Calculations on CoPd2 [C2/m] with HSE06 yield a magnetization M of 0.94 Bohr magnetons per atom.